Formula	System	Method	Remark	Lasting energy change (of the relaxed slab and whatever left it, at rest, over the untouched slab and the free projectile) [eV]
fluorinated monoclinic HfO2(-111), with 18.3 F per nm²	one impact of a neutral 15 eV Ar atom, incident along the normal, aimed at a point 0.1 Å from the middle of the widest gap between the top atoms, on a line that passes 1.73 Å from F 1.0 Å above the top and 1.85 Å from F 0.3 Å above the top, slab at 0 K	r2SCAN+rVV10 on r2SCAN geometries	not checked against measurements; one trajectory, not a mean; too near zero to tell its sign	0.02
initially bare Si(100), with buckled dimers (p(2×2)), after adding 13.5 F per nm²	one impact of a neutral 25 eV Ar atom, incident along the normal, on a line that passes 0.72 Å from F 1.0 Å above the top and 1.81 Å from Si 0.2 Å below the top, slab at 0 K	RPBE on r2SCAN geometries	not checked against measurements; one trajectory, not a mean	2.88